Simulation summary

According to r2SCAN on r2SCAN+rVV10 geometries, a C atom (bonded to 2 O and C, and to O of the surface) of intact adsorbed acetic acid on clean monoclinic ZrO₂(1̄11) surface (adsorbed at a surface density of 0.75 × 10¹⁴ per cm²) (remark: at best metastable, as a reacted form is lower) has an atoms-in-molecules (AIM) charge on C in the ground state of 1.57 e, a Bader charge of C with the core hole (hole charge included) of 0.39 e and an increase in the adsorbate's Bader electron population with the core hole (an overestimate of the charge transfer) of 0.69.
According to PBEsol, the band of the C-H stretch of CH bonded to two C and Ru (5 modes per cell) at the reacting site after the step O-H* + RuCp2 → O-Ru(C5H5)* + CpH on SiO₂(101) (α-cristobalite, 4.9 single silanols/nm²) (1.6 nm² supercell) (remark: such values missed their lab check in r2SCAN+rVV10; the product may have lower forms) has a harmonic vibrational frequency (intensity-weighted average) of 3128 cm⁻¹.